Calculated properties

Crystal; Space group; Case; Theory; Remark; E_surf [J/m2]
Ca10V6O25; P-6; (10-11) surface; r²SCAN+U; -; 0.74
BaCd2BeO4; I-42m; (102) surface; r²SCAN; -; 0.76
SrBiZnVO6; Pnma; (111) surface; r²SCAN; -; 0.75
Mg2Cd5Sb2Te4; C2/c; (10-6) surface; r²SCAN+rVV10; perhaps lowered by a distortion; 0.42
K3VO4; P213; (100) surface; r²SCAN; perhaps lowered by a distortion; 0.39
TaWC2; P63/mmc; (10-11) surface; r²SCAN; -; 2.87
LaNiN3; C2/m; (20-1) surface, no spin; r²SCAN; -; 0.53
Ba2BiO2(AsO4); Cmc21; (110) surface; r²SCAN; -; 0.59
Cu2Sc2O5; Pna21; (101) surface; r²SCAN+U+rVV10; may be polar; 1.63
Tl3CdICl4; C2/m; (40-3) surface; r²SCAN+rVV10; -; 0.23
CsTaTeO6; Imma; (301) surface; r²SCAN; may be polar; 1.20
half-Heusler LiCdP; -; (331) surface; r²SCAN+rVV10; -; 0.79
TaNi2Te2; Pnma; (001) surface, no spin; r²SCAN+rVV10; -; 0.19
AgScSnSe4; Imma; (211) surface; r²SCAN; -; 0.40
CsTh2As2P; P63mc; (10-12) surface; r²SCAN+rVV10; may be polar; 1.00
LaNi4Si; Cmmm; (131) surface, no spin; r²SCAN; -; 1.63